1. amorphous InGaZnO4 (cooled at 3 K/ps), In atom (neighbours O at 2.13, 2.14, 2.15, 2.27 and 2.28 Å; H at 1.90 Å; nearest metal Ga at 3.12 Å; 1.9 Å from the defect) at interstitial H (charge -1; as H on metal; nearest metals In at 1.9 Å, Zn at 1.9 Å, Zn at 2.5 Å, In at 3.2 Å and In at 3.3 Å): r2SCAN (remark: not checked against measurements; a learned potential made the glass; usually not the lowest form at this charge; includes a lasting rearrangement of the glass; without the cell's charged background, about 0.2 eV higher per unit of positive charge; with the core hole its sign may differ) initial-state In 1s binding-energy shift (relative to its element's mean in the defect-free film) -0.18 eV, initial-state In 1s binding-energy shift (relative to the same atom without the defect) 0.26 eV
2. hydroxylated α-Al2O3(0001) (15.3 bridging OH/nm²), band of the bend of OH bonded to two Al and Hf (the lower in wavenumber of 2 such; 2 modes per cell) at the reacting site after the step O-H* + HfCl4 → O-HfCl3* + HCl, in-plane cell area of 1.4 nm²: rev-vdW-DF2 (remark: such values missed their lab check in r2SCAN+rVV10; the product may have lower forms) harmonic wavenumber (intensity-weighted mean) 841 cm-1